Calculated properties

formula	symmetry	system	functional	mean nearest-neighbor separation [Å]	slab thickness between the outermost nuclei [Å]	min. internuclear distance [Å]
ordered W0.5Mo0.5N	Imm2, no. 44	(100)-oriented surface, film thickness 4.3 Å	PBEsol	2.075	2.705	2.032